Simulation summary

SevenNet-l3i5 (machine-learned potential) gives Al incorporated on the Ni sublattice (Al_Ni) (site 4 of 4) in monoclinic RuNiSi (#6) (1 in 8) a substitution energy E_sub of -0.40 eV.